Formula; Case; Functional; Remark; Result
perovskite phase of GdScO3; (001) film, biaxial ε_∥ = 0%, SG Pnma, pc axes a ≤ b, monodomain, 0 K, const. strain; GGA-PBEsol; "not checked against measurements; functionals give different space groups"; "isotropic average of the static dielectric tensor 25.7; zero-frequency dielectric constant for E ⊥ film plane 24.4; static dielectric constant ε_0 in the a direction 24.2; ε_b(0) 28.5; static permittivity parallel to the c axis 24.3"
monoclinic (P21/c) Hf0.5Zr0.5O2 with Ce on 6.25% of the cation sites; clamped to the polar phase's (111) plane at +3% biaxial strain, in its own lowest orientation, one quasi-random Hf15Zr15Ce2O64 cell; LDA; not checked against measurements; "direction-averaged clamped-strain static permittivity 20.9; static relative permittivity perpendicular to the film plane, strain held fixed, long axis inclined about 55° and twofold axis about 55° to the normal, the normal within the obtuse monoclinic angle 21.0; average high-frequency dielectric constant ε_∞ 5.44; smallest eigenvalue of the static ε_r tensor at zero strain change 17.4; intermediate principal value of the clamped static dielectric tensor 21.8; largest principal static ε_r at constant strain 23.4"